DFT results

compound, symmetry, case, functional, remark, ΔE_sub [eV]
C3Ta4V2, "P3m1, No. 156", "substitutional manganese impurity at the tantalum site (Mn_Ta) (site 3 of 4), 1/16 substitution", hybrid DFT (HSE06), doubtful, 2.13
Ga4Y3Zn2, "C2/m, No. 12", "substitutional cadmium impurity at the gallium site (CdGa) (next to 2 Ga and 1 Zn), 1/12 substitution", DFT (r2SCAN), -, 0.82
Cu2CdSnS2Se2, Fmm2, "Bi substituting for Sn, 1 in 4", r2SCAN+rVV10, -, 1.23
CN5Ta5W, "Pm, No. 6", "substitutional sulfur impurity at the nitrogen site (SN) (site 1 of 5), 1/10 substitution", DFT (r2SCAN), -, 3.09
Ca2NiWO6, P21/c, "Pt substituting for Ni, 1 in 4", optPBE-vdW, doubtful: it includes the strain energy of another functional's geometry, 2.74
iridium oxide (IrO2), "Pa-3, No. 205", "substitutional phosphorus impurity at the oxygen site (PO), 1/16 substitution", r2SCAN+rVV10, doubtful: it includes the strain energy of another functional's geometry, 1.79
cubic zirconium carbide, -, "substitutional lead impurity at the zirconium site (PbZr), 1/16 substitution", rev-vdW-DF2, doubtful: it includes the strain energy of another functional's geometry, 7.97
Y3Sc5S8, R-3m, "In substituting for Sc (site 1 of 3), 1 in 10", AM05, doubtful: it includes the strain energy of another functional's geometry, 3.26